Computed values

rVV10 predicts that Na2HfI6 (R-3) (remark: doubtful) has an electron effective mass of 1.52 m_e. SCAN gives Li5PO (P4/mmm) an electron effective mass of 0.48 m_e. AM05 gives Ba2LuFeO6 (Fm-3m) (remark: not the ground state; doubtful: the gap is so narrow that the bands may be inverted) an electron effective mass of 0.65 m_e. DFT-PBEsol predicts that SrLuAuS3 (Cmcm) has an electron effective mass of 0.25 m_e. DFT-PBEsol gives NaGeAs (P6_3mc) (remark: doubtful: the gap is so narrow that the bands may be inverted) an electron effective mass of 0.24 m_e. DFT-r2SCAN gives B5P3AsSb (R3m) an electron effective mass of 0.32 m_e. TASK predicts that Cd3HgS2Se2 (R3m) has an electron effective mass of 0.14 m_e. DFT-r2SCAN predicts that Ga2Si2O7 (C2/m) has an electron effective mass of 0.40 m_e. DFT-r2SCAN predicts that Mg5S3Te2 (Imm2) has an electron effective mass of 0.25 m_e. DFT (LDA) predicts that K2PBr5 (I4mm) has an electron effective mass of 0.47 m_e. r²SCAN+rVV10 gives Sn2TiS3Se3 (P3m1) an electron effective mass of 0.91 m_e. DFT (LDA) predicts that TiRuAl2 (F-43m) has an electron effective mass of 0.41 m_e. DFT (LDA) predicts that Pb2SnCl6 (R-3m) has an electron effective mass of 0.58 m_e. DFT-r2SCAN gives LuSb2O4Cl (P4/mmm) an electron effective mass of 0.28 m_e. MGGAC predicts that K3RbAu2Sb2 (Pm) has an electron effective mass of 0.36 m_e. DFT-r2SCAN gives LiNbS3 (R3c) an electron effective mass of 0.73 m_e.